Computed values

1. orthorhombic BN (space group Amm2): DFT (r2SCAN) ΔEf -1.22 eV/atom [experimental value: BN (hexagonal, P63/mmc): formation enthalpy = -254.4 kJ/mol (298 K)]
2. orthorhombic Mg3TiSn2N6 (space group Pmc2_1): hybrid DFT (HSE06) calculated band gap Eg 2.89 eV
3. cubic Cu3Sn2Ge3P6 (space group I-43m): hybrid DFT (HSE06) volume per atom 18.9 Å^3/atom
4. Mo2RuAl4B2 (space group Pmmn): a learned potential, harmonic, on a structure that the potential relaxed and DFT didn't MLIP-predicted lowest ω_opt(Γ) (< 0 if imaginary) 77 cm^-1, MLIP highest zone-center phonon frequency without the non-analytical correction 760 cm^-1, lowest vibrational wavenumber among modes that double the unit cell (machine-learned force field, negative when imaginary) 39 cm^-1, MLIP minimum phonon frequency ω_min (negative if imaginary, otherwise 0) 0 cm^-1, MLIP maximum phonon frequency 782 cm^-1, first moment of the normalised phonon DOS from a machine-learned potential 335 cm^-1
5. trigonal Ga4OSe4 (space group P-3m1): r2SCAN with the gap of HSE06, with independent particles film extinction coefficient at 248 nm 1.32, n (film, λ = 248 nm) 2.97
6. orthorhombic Cu2SbTeSe2 (space group Imm2): DFT (r2SCAN) volume per atom 25.6 Å^3/atom
7. Sc3Zr3FeInBi (space group P-6): DFT-PBEsol ΔEf -0.37 eV/atom
8. wolframite-type FeVO4 (space group P2/c): r2SCAN+U, with HSE06's ε∞ highest phonon frequency at Γ with the non-analytical term correction 885 cm^-1, static birefringence 2.44
9. hexagonal ordered NiSb0.5As0.5 (space group P-6m2): r2SCAN+rVV10 ΔEf -0.26 eV/atom
10. orthorhombic KLaPt2O6 (space group Pmn2_1), wavelength: 193: hybrid DFT (HSE06) real part of the complex refractive index at 193 nm from HSE06 bands 1.47, Δn at 193 nm (HSE06 bands) 0.193
11. rhombohedral ScZr4C3ON (space group R3m): DFT (r2SCAN) theoretical density 6.28 g/cc, cohesive energy Ec 7.38 eV/atom, N(EF) 0.274 per eV per atom
12. Ba3N (space group P63/mcm), (11-21) surface: r2SCAN+rVV10 specific surface energy 0.37 J m-2
13. tetragonal Cd2GeSiP4 (space group I-4): DFT (r2SCAN) total magnetic moment per atom 0.00 μ_B/atom
14. BaSrTiSnO6 (space group F-43m): PBE0 (remark: without LO-TO splitting) top zone-centre optical mode 812 cm^-1
15. rhombohedral Na6LaSb3 (space group R-3m), temperature: 300, mass of: Na, mass: 6.9: Boltzmann equation in r2SCAN, with Na's mass set to 6.9 coherence fraction κC/(κP + κC) at room temperature from r2SCAN BTE calculations with one element's mass modified 26.00 %, r2SCAN BTE 4ph share of heat-carrying phonon scattering at room temperature with mass substitution on one element 22.0 %, mean free path above which phonons carry half of the heat at room temperature (Boltzmann transport equation, r²SCAN, altered mass for one element) 8.9 nm, lattice thermal conductivity along the a axis at room temperature from the Boltzmann transport equation in r2SCAN with the atomic mass of one element changed 1.06 W/(m K), κL along b at room temperature (r2SCAN, phonon BTE, modified mass for one element) 1.06 W/(m K), c-axis lattice thermal conductivity at room temperature from the Boltzmann transport equation in r2SCAN with the atomic mass of one element altered 0.79 W/(m K)
16. tetragonal ZrSiO4 (space group I4_1/amd): hybrid DFT (HSE06) ΔEf -3.29 eV/atom [experimental value: formation enthalpy = -2035.5 kJ/mol (zircon, 298 K, drop solution calorimetry)]
17. cubic BaInO3 (space group Pm-3m): DFT (r2SCAN) theoretical density 6.58 g/cc, energy relative to the most stable decomposition products 140 meV/atom, cohesive energy Ec 4.60 eV/atom, N(EF) 0.61 per eV per atom
18. Ta2WSi6 (space group C222): DFT (r2SCAN) theoretical density 9.39 g/cc, energy relative to the most stable decomposition products 30 meV/atom, cohesive energy Ec 6.13 eV/atom, N(EF) 0.25 per eV per atom
19. monoclinic SrTa2Si4O14 (space group P2_1): DFT (r2SCAN) theoretical density 4.38 g/cc, cohesive energy Ec 6.74 eV/atom
20. rhombohedral LuMgGaO4 (space group R3m), (10-11) facet: DFT (r2SCAN) specific surface energy 1.15 J m-2
21. AlGe2Si2As (space group P3m1): r2SCAN+rVV10 calculated band gap Eg 0.96 eV
22. Ag2Ni3Mn3FePd(PO4)6 (space group C2): r2SCAN+U theoretical density 4.69 g/cc
23. orthorhombic YBC5 (space group Amm2), spin-orbit: if heavy: DFT (r2SCAN) electrical resistivity of a square nanowire 8 nm wide at room temperature (r2SCAN, with any SOC correction) 37.8 μΩ-cm
24. ullmannite-type BiIrSe: DFT (r2SCAN) bulk modulus B0 128 GPa